DFT results

ordered CsI₀.₂₅Cl₀.₇₅ [Cmmm, no. 65], V(I) (q = 0), I-rich by r2SCAN+rVV10 → formation energy before relaxation 3.66 eV, Δμ_tot 1 Bohr magnetons